{"formula": "CrSb3Se4S4", "sg": "C2/m", "xc": "LDA", "total magnetic moment per atom [μ_B/atom]": 0.14}
{"formula": "(11-20)-oriented BiMgBaH surface", "sg": "P3m1", "case": "film thickness 9.6 Å", "xc": "HISS", "EA [eV]": 2.40}
{"formula": "(110)-oriented VZr3HfN5 surface", "sg": "I4mm", "case": "film thickness 4.5 Å", "xc": "HSE12s", "remark": "not the ground state; doubtful: this k-mesh is coarse for a metal", "vacuum work function [eV]": 2.40}
{"formula": "CoHf3", "sg": "Pm-3n", "xc": "r²SCAN", "lattice parameter a [Å]": 5.280, "calculated density [g/cc]": 13.41, "mean nearest-neighbour (NN) spacing [Å]": 2.718, "average distance from Co to its 12 nearest neighbors [Å]": 2.952}